First-principles data

AMSET without the carriers' screening of phonons (r2SCAN's bands fitted to HSE06's, with spin-orbit coupling) run on orthorhombic MgHg₂Se₃ (#44) finished: polar optical phonon (POP) fraction of intrinsic electron scattering at 900 K = 97 %, AMSET n-type PF_best/PF_worst at 900 K and the optimal doping for the best axis = 1.1, maximum n-type power factor along the best axis at 900 K (AMSET) = 3.8 μW/(cm K²), electrical conductivity at an electron concentration of 10¹⁹ cm⁻³ and 900 K (AMSET) = 121 S/cm, electron mobility at n = 10¹⁹ cm⁻³ and 900 K (AMSET) = 76 cm²/(V s)
AMSET without the carriers' screening of phonons (r2SCAN's bands fitted to HSE06's, with spin-orbit coupling) run on wolframite-type ZnWO₄ finished: polar optical phonon (POP) fraction of intrinsic electron scattering at 900 K = 99 %, AMSET n-type PF_best/PF_worst at 900 K and the optimal doping for the best axis = 1.5, maximum n-type power factor along the best axis at 900 K (AMSET) = 2.3 μW/(cm K²), electrical conductivity at an electron concentration of 10¹⁹ cm⁻³ and 900 K (AMSET) = 2 S/cm, electron mobility at n = 10¹⁹ cm⁻³ and 900 K (AMSET) = 1 cm²/(V s)
AMSET without the carriers' screening of phonons (r2SCAN's bands fitted to HSE06's, with spin-orbit coupling) run on rhombohedral NaInS₂ (#166) finished: polar optical phonon (POP) fraction of intrinsic electron scattering at 900 K = 98 %, AMSET n-type PF_best/PF_worst at 900 K and the optimal doping for the best axis = 2.1, maximum n-type power factor along the best axis at 900 K (AMSET) = 12.2 μW/(cm K²), electrical conductivity at an electron concentration of 10¹⁹ cm⁻³ and 900 K (AMSET) = 15 S/cm, electron mobility at n = 10¹⁹ cm⁻³ and 900 K (AMSET) = 9 cm²/(V s)
AMSET without the carriers' screening of phonons (r2SCAN's bands fitted to HSE06's, with spin-orbit coupling) run on tetragonal Cd₄Te₂SeS (#121) finished: polar optical phonon (POP) fraction of intrinsic electron scattering at 900 K = 95 %, AMSET n-type PF_best/PF_worst at 900 K and the optimal doping for the best axis = 1.1, maximum n-type power factor along the best axis at 900 K (AMSET) = 4.9 μW/(cm K²), electrical conductivity at an electron concentration of 10¹⁹ cm⁻³ and 900 K (AMSET) = 126 S/cm, electron mobility at n = 10¹⁹ cm⁻³ and 900 K (AMSET) = 79 cm²/(V s)